The nearest metal to an H on metal at an O vacancy holding one H (charge +1) in amorphous In-Ga-Zn oxide (In:Ga:Zn = 5:1:3) was studied in LAK on r2SCAN geometries (remark: such values missed their lab check, which had only other elements; a learned potential made the glass; some sites aren't minima in HSE06; some sites include a lasting rearrangement of the glass), where its ¹¹⁵In NMR quadrupolar coupling magnitude abs(C_Q), averaged over 7 In sites equals 214 MHz, its min. absolute ¹¹⁵In QCC (C_Q, 7 In sites) equals 85 MHz, its largest absolute ¹¹⁵In quadrupole coupling constant C_Q among 7 sites where the atom is In equals 281 MHz, its 1σ variation over 7 In sites in the unsigned ¹¹⁵In NMR quadrupolar coupling C_Q equals 71 MHz and its size of the quadrupole coupling C_Q of ¹¹⁵In, mean over the 4 sites where it's bonded to 5 O and 1 H equals 199 MHz.